DFT results

transition-state theory on r²SCAN+rVV10 predicts that the reaction Si-H* + SiHCl3 → Si-SiHCl2* + HCl (ligand exchange on a hydrogen-ended surface) on Si(100)-(2×1):H, one H per surface dimer atom (1.18 nm² simulation cell) (remark: not checked against measurements) has a log10 of the rate coefficient in s⁻¹ for crossing the barrier out of the adsorbed state at 300 °C of -3.8 and a log10 of the rate coefficient in s⁻¹ for crossing the barrier out of the adsorbed state at 400 °C of -1.3. HSE06 gives O vacancy near the amorphous HfO2/amorphous Al2O3 interface (5.0 Å into the amorphous Al2O3 from interface 1, total charge 0, reaction: the O vacancy + H2 → 2 H on its cations) (remark: one path at one site in one model; may include a change elsewhere in the stack; not checked against measurements) a ΔE‡ (forward) of 0.40 eV, a reverse reaction barrier of 3.49 eV and a ΔE = E_final − E_initial of -3.09 eV. ωB97M-V//r²SCAN+rVV10 predicts that the reaction O-H* + CoCp(CO)2 → O-Co(CO)2* + CpH (CoCp(CO)2 = dicarbonyl(cyclopentadienyl)cobalt) on methylated amorphous SiO2 (a model of SiOCH), with 2.8 Si-CH3 and 1.4 OH per nm² (1.45 nm² cell) (remark: not checked against measurements; one patch of a glass that a learned potential made; the slab may have a lower form) has a reaction energy with the products still adsorbed, referenced to the separated reactants of 0.65 eV. CCSD(T)//ωB97X-D3(BJ) gives the gas-phase dissociation InH2Et → InHEt + H (remark: not checked against measurements) a BDE(0 K) of 3.01 eV. HSE06 (relaxed in HSE06) predicts that the chlorine-on-oxygen substitutional defect in InGaZnO4 (amorphous, low density, 4.75 g/cm³) (oxygen site, original nearest neighbors: Ga 1.81 Å, In 2.05 Å, In 2.21 Å) (remark: a learned potential made the glass; not checked against measurements; one site in one model; may include the glass's own relaxation; the ion has left its site, so it's more like an interstitial near a neutral vacancy) has a (+/-) defect level below the bottom of the conduction band of 0.28 eV. ωB97X-D3(BJ) gives the gas-phase abstraction pathway from Al(CH3)2Cl + OH to Al(CH2)(CH3)Cl + H2O a length of the reacting C–H bond in the first reactant of 1.10 Å, a Mayer bond index for the C-H bond that reacts in the first reactant of 0.93, a Hirshfeld atomic charge on aluminum in reactant 1 of 0.58 e and a C Hirshfeld charge (reaction site, first reactant) of -0.31 e. ωB97M-V//ωB97X-D3(BJ) predicts that the gas-phase dissociation BMe2(iPr) → BMe(iPr) + CH3 (remark: not checked against measurements) has a BDE(0 K) of 4.49 eV. rev-vdW-DF2 predicts that the reaction SiHCl3* → SiHCl2* + Cl* on Ni-terminated δ-Ni2Si(100) (axes b < a < c) (remark: this method missed its lab check; it probably has a faster way to split) has an activation barrier relative to the adsorbed reactant of 0.26 eV and a transition-state energy relative to the gas-phase reactant of -1.31 eV. r²SCAN+rVV10 gives Ca,Nb-codoped polar orthorhombic ZrO2 (Pca2₁) with 3.12% Ca and 6.25% Nb on the cation sites (mechanically free, single Zr29Nb2CaO64 SQS, monodomain, long axis as 1, polarization as 3, sign of P taken from the fluorite reference) (remark: not checked against measurements) a stiffness tensor element c44 of 85 GPa, a stiffness tensor element c55 of 87 GPa and a stiffness tensor element c66 of 123 GPa. transition-state theory on optB88-vdW//r²SCAN+rVV10 gives the reaction HfCl4 → HfCl3* + Cl* at a full inhibitor layer of tris(dimethylamino)(methyl)silane (bound by SiMe(NMe2)3 → SiC5H15N2* + C2H6N*; 1.3 per nm²), less one molecule per cell, on bare W(110) (1.48 nm² cell, gas at 10 Pa) (remark: not checked against measurements; with estimated vibrations) a log10 of the forward rate constant from the adsorbed state (s⁻¹) at 250 °C of 8.8. r²SCAN+rVV10 predicts that a freestanding (001)-oriented Hf0.5Zr0.5O2 thin film 6 cation layers thick, cut from the ferroelectric orthorhombic Pca2_1 phase (c-axis polarization, Hf and Zr occupying alternate planes, 1×2 lateral cell, adsorbed F⁻ on the positive face and F on O sites on the negative face, each at a coverage of 3 per 53 Å²) (remark: not checked against measurements; it may have no barrier to the lower form; only metastable) has an average M–O_4c bond length on the positive polar face of 2.21 Å and a mean Bader charge of 4-coordinate oxygen at the positively polarised face of -1.35 e. transition-state theory on r²SCAN+rVV10 predicts that the reaction [C4H7O]* + Ru(dmbd)(CO)3 → [C4H7O]Ru(dmbd)(CO)2* + CO (Ru(dmbd)(CO)3 = tricarbonyl(2,3-dimethylbutadiene)ruthenium) at a full inhibitor layer of butanal (bound by butanal → C4H7O* + ½ H2; 3.8 per nm²) on clean Ru(0001) (1.57 nm² surface unit cell, gas-phase pressure of 10 Pa) (remark: not checked against measurements; a spectator ligand has slipped on or left its metal; from a constrained structure, not a true saddle; the constraint may raise the top; the products lie above the transition state; with estimated vibrations) has a log₁₀ of the net reaction rate per surface site (s⁻¹) at 150 °C, side reactions ignored of -27.5, a log₁₀ of the net reaction rate per surface site (s⁻¹) at 250 °C, side reactions ignored of -22.4 and a log₁₀ of the net reaction rate per surface site (s⁻¹) at 350 °C, side reactions ignored of -19.0. r²SCAN + T-matrix and Boltzmann transport gives Cl substituting for P in zinc blende InP (q = +2, n_def = 1 × 10²⁰ cm⁻³, no scattering by free carriers) (remark: this method missed its lab check on dopants that give free carriers; the defect's scattering is probably a little low) an average phonon-defect scattering rate at 0.5 THz due to force-constant changes only of 0.095 ns⁻¹, an average phonon-defect scattering rate at 1 THz due to force-constant changes only of 2.9 ns⁻¹, an average phonon-defect scattering rate at 1.5 THz due to force-constant changes only of 49 ns⁻¹, an average phonon-defect scattering rate at 2 THz due to force-constant changes only of 49 ns⁻¹ and an average phonon-defect scattering rate at 3 THz due to force-constant changes only of 52 ns⁻¹. binary-encounter-Bethe (BEB) theory on Hartree-Fock orbitals with an ωB97M-V threshold gives gaseous Zr(NH2)2 (name: diamidozirconium) (remark: not checked against measurements; its ionization threshold is unsure; Hartree-Fock's electronic state may differ from DFT's; a ground state's spin is unsure; spin-contaminated) an ionization rate constant K_iz for Maxwellian electrons at T_e = 2 eV of 1.9e-15 m³/s, an ionization rate constant K_iz for Maxwellian electrons at T_e = 3 eV of 8e-15 m³/s, an ionization rate constant K_iz for Maxwellian electrons at T_e = 5 eV of 3e-14 m³/s and an ionization rate constant K_iz for Maxwellian electrons at T_e = 10 eV of 1e-13 m³/s. PBEsol + Landauer transport gives the (323) twin boundary in θ-CuAl2 (remark: the same calculation in r2SCAN missed its lab check on pure metals' clean boundaries; may include another fault beside the boundary) an area-specific resistance of 1.08 fΩ m², a 1 − T̄ (T̄ = mean electron transmission probability) of 52.0 % and a ballistic Landauer conductance per unit area of 0.4823 ×10¹⁵ S/m². r²SCAN+rVV10//rev-vdW-DF2 gives the dissociation of adsorbed CH3CH2OH into adsorbed CH2CH2OH and H on Cu(111) (remark: not checked against measurements) a surface reaction energy ΔE, each adsorbate in its own cell of 0.62 eV.